First-principles data

compound; space group; system; functional; frequency below which heat is carried in 100 nm grains (50%) [cm-1]; frequency below which heat is carried in 100 nm grains (90%) [cm-1]
Ba₂PdAs₂O₈; C2/m; evaluated at temperature T = 300 K; r²SCAN; 50; 263
CaSr₂BaSe₄; P2/m; evaluated at temperature T = 300 K; r2SCAN+rVV10; 63; 113
Mn2ZrSnO6; R3; at 300 K; r2SCAN+U; 90; 237
TaPtGa; F-43m; at 300 K; r²SCAN; 91; 154
RuSrBa₂O₆; I4/m; evaluated at temperature T = 300 K; r²SCAN; 113; 407
MoHfO₄; C2/m; evaluated at temperature T = 300 K; r2SCAN+U; 118; 286
Al₂La₆GeS₁₄; P3; evaluated at temperature T = 300 K; r²SCAN; 39; 83
Ba₃P₂Se₄O₄; P-1; evaluated at temperature T = 300 K; r²SCAN; 36; 148